Computed values

Compound  Case  Theory  Remark  Through-thickness electric field in the film (positive along P, negative against it) [MV/cm]
wurtzite AlN(0001) capacitor with short-circuited Pt(111) electrodes  8 cation planes thick, fcc Pt strained to fit the film, single domain, with 1/3 O added for each outermost cation at its top interface, polarized away from the top interface  r2SCAN+rVV10  not checked against measurements; an electrode reconstructed; an interface reacted  0.8
Ir(111)/Pca2_1-Hf0.5Zr0.5O2(111)/Ir(111) junction in short circuit  6 cation planes thick, ordered alloy, fcc Ir strained to fit the film, abrupt single-domain model, polarization counted from cubic fluorite, with 1 O added for each outermost cation at its top interface, polarized toward the top interface  LDA on r2SCAN+rVV10 geometries  not checked against measurements  5.6